We ran r2SCAN+rVV10 on SnTeS4 (C2/m) and found that its calculated layer band gap is 1.01 eV, its calculated layer least direct gap is 1.27 eV and its calculated layer band gap with spin-orbit coupling is 1.01 eV.
We ran r2SCAN with HSE06 band edges on a substitutional N impurity at the As site (N_{As}) in Ti₂Rh₂SbAs (Pm) (on the 1a site, fractional coordinates 0.25, 0, 0.24) and found that its zero phonon line (hole capture at charge -2) is 0.80 eV, its relaxation energy (hole capture at charge -2) is 0.16 eV, its mean phonon energy (hole capture at charge -2) is 22 meV, its lower bound on the Huang Rhys factor (hole capture at charge -2) is 6.9, its classical barrier to nonradiative capture (hole capture at charge -2) is 0.66 eV and its emission peak if radiative (hole capture at charge -2) is 0.64 eV.
We ran r2SCAN with HSE06 band edges on a vacancy on the Mg sublattice (V_{Mg}) in cubic Mg₃N₂ (at the allowed chemical potentials that minimize its formation energy) and found that its formation energy with Fermi level in mid gap is 4.41 eV.
We ran r2SCAN with HSE06 band edges on a substitutional Cl impurity at the O site (Cl_{O}) in β-Li₃PO₄ (Pmn2₁) (4b position, fractional coordinates 0.21, 0.69, 0.4) and found that its emission width at 300 K (hole capture at charge 0) is 1.02 eV.
When a HfTiN(010) slab (Cmmm) (outermost layer Hf, subsurface Hf) is calculated with r²SCAN, the work function is 3.6 eV.
When the (0001) surface of NiPtF2 (R-3m) (ending in F over Ni and, on the other side, ending in Pt over F) is calculated with r2SCAN+rVV10, the mean surface energy is 0.17 J/m², the cleavage energy is 21.2 meV/Å² and the mean tensile surface stress averaged over directions is 0.1 N/m.
We ran r2SCAN+rVV10 with HSE06 band edges on a vacancy on the H sublattice (V_{H}) in C₁₆H₁₂N₂O₈ (P-1) (Wyckoff 2i, at 0.24 0.62 0.99 in direct coordinates) and found that its transition level above valence band (+1/0) is 2.10 eV and its transition level below conduction band (+1/0) is 1.14 eV.
When W on V's site in Sr2VN3 (C2/c) is calculated with r2SCAN with HSE06 band edges (remark: further charges may be stable), the transition level above valence band (+1/0) is 2.50 eV and the transition level below conduction band (+1/0) is 0.03 eV.
When a SrTa₄O₁₁(11-20) slab (P6₃22) (outermost layer 2 O, subsurface half a layer of O, 2 Ta, TaO₂ and 2 O, from the bulk band edges) is calculated with HSE, the electron affinity is 3.8 eV.
When an Al₄Cr₂O₉(01-11) slab (P-3c1) (outermost layer half a layer of O, subsurface Al, half a layer of O and O) is calculated with r2SCAN+U, the filled surface states above valence top is 0.92 eV, the empty surface states below conduction bottom is 1.57 eV and the tensile surface stress averaged over directions is 0.0 N/m.
When a vacancy on the Te sublattice (V_{Te}) in Ag₂HgSnTe₂Se₂ (C2) (at the allowed chemical potentials that minimize its formation energy) is calculated with r2SCAN+rVV10 with HSE06 band edges (remark: further charges may be stable), the formation energy with Fermi level at valence band top (charge 0) is 1.33 eV.
We ran r²SCAN on a Zr₆MnGe₂(10-10) slab (P-62m) (outermost layer Zr, subsurface Ge) and found that its outer atoms move out from slab middle (Zr) is -0.25 Å.
We ran r2SCAN+U on a random mixed crystal of NiₓFe₁₋ₓTiO₃ (x = 0.5) (R-3) and found that its volume is 10 Å³ per atom.
When a substitutional Nb impurity at the Ti site (Nb_{Ti}) in rutile (TiO₂) is calculated with r2SCAN with HSE06 band edges (remark: further charges may be stable), the emission width at 300 K (hole capture at charge 0) is 0.59 eV.
When a Ti₆SiAs₂(0001) slab (P-62m) (outermost layer Ti₃As₂, subsurface Ti₃Si) is calculated with r²SCAN, the work function is 3.9 eV.
When a LaMg₁₁Ag(001) slab (C2/m) (outermost layer 2 Mg, subsurface 2 Mg and LaMg₂) is calculated with r²SCAN, the work function is 3.7 eV.
We ran r2SCAN+rVV10 with HSE06 band edges on a substitutional Mg impurity at the Tb site (Mg_{Tb}) in CsTbZnSe₃ (Cmcm) (at the allowed chemical potentials that minimize its formation energy) (remark: further charges may be stable) and found that its formation energy with Fermi level in mid gap is -0.22 eV.
When a ScFe₄Al(100) slab (F-43m) (outermost layer Sc, subsurface 2 Fe and, on the other side, outermost layer 2 Fe, subsurface Al) is calculated with r²SCAN, the mean surface energy is 2.06 J/m² and the mean tensile surface stress averaged over directions is 1.3 N/m.
When a substitutional Li impurity at the Cd site (Li_{Cd}) in ordered Cd₀.₅Zn₀.₅Te (I-42d) is calculated with r2SCAN+rVV10 with HSE06 band edges, the transition level above valence band (0/-1) is 0.05 eV and the transition level below conduction band (0/-1) is 1.83 eV.
We ran r²SCAN on a La₃Co₂B₂N₃(110) slab (I4/mmm) (outermost layer 2 Co, subsurface La₃B₂N₃ and, on the other side, outermost layer La₃B₂N₃, subsurface 2 Co) and found that its mean surface energy is 1.24 J/m² and its mean tensile surface stress averaged over directions is 2.0 N/m.
We ran HSE on a W–Ca defect pair (W_{Hf}–Ca_{Hf}) in m-HfO₂ (remark: the host may rearrange around Ca_Hf–W_Hf(+3)) and found that its net spin moment (charge +3) is 1 μB.
When Bi on the In site (Bi_{In}) in Ba₂BiInS₅ (Cmc2₁) is calculated with r2SCAN+rVV10 with HSE06 band edges (remark: further charges may be stable), the zero phonon line (electron capture at charge +1) is 1.96 eV, the relaxation energy (electron capture at charge +1) is 0.31 eV, the mean phonon energy (electron capture at charge +1) is 31 meV, the lower bound on the Huang Rhys factor (electron capture at charge +1) is 9.9, the classical barrier to nonradiative capture (electron capture at charge +1) is 2.19 eV and the emission peak if radiative (electron capture at charge +1) is 1.65 eV.
When the (011) surface of CoSeO4·5H2O (P-1) (ending in O (out of OH2) over 2 H (out of OH2) and H, from the bulk band edges) is calculated with r2SCAN+U+rVV10, the ionization energy is 6.7 eV.
We ran r²SCAN on a Ta₁₂NbO₃₃(20-1) slab (C2) (outermost layer O, subsurface Ta (out of TaO), O, O, Ta and O) and found that its work function is 3.1 eV.
Measurements on PNF2 (monoclinic, high-temperature form, P21/c) find a density of 2.2 g/cm³ (pycnometry). When PNF2 (Cmc21) is calculated with r2SCAN+rVV10, the energy above hull is 0.0 meV/atom, the cohesive energy is 4.49 eV/atom and the density is 2.61 g/cm³.
When a vacancy–Ga defect pair (V_{Sn}–Ga_{Sn}) in alpha-SnO (P4/nmm) is calculated with HSE, the net spin moment (charge -1) is 0 μB.
We ran r²SCAN on a La₂IrIn₈(001) slab (P4/mmm) (outermost layer 2 In, subsurface LaIn and, on the other side, outermost layer LaIn, subsurface 2 In) and found that its mean surface energy is 0.78 J/m² and its mean tensile surface stress averaged over directions is 1.3 N/m.
We ran RPA+ on HSE06's orbitals on Be diffusing interstitially in ordered Si₀.₅Ge₀.₅ (ordered zinc-blende, 2+ charge state) and found that its migration barrier (in all three dimensions) is 0.04 eV.
When Ca₂Sb (I4/mmm) is calculated with r2SCAN+rVV10 with HSE06 band edges, the p type limit above valence band is -0.56 eV and the n type limit below conduction band is -0.65 eV.
We ran r²SCAN on Zr₃ON (R-3) and found that its volume is 14 Å³ per atom.
We ran HSE on a BaLaMgRuO₆(100) slab (I-4) (outermost layer half a layer of O, subsurface half a layer of O and BaLaMgRuO₂, from the bulk band edges) and found that its electron affinity is 4.1 eV.
When a L21 Rh₂CuSn(111) slab (outermost layer Cu, subsurface Rh) is calculated with r²SCAN, the work function is 4.4 eV.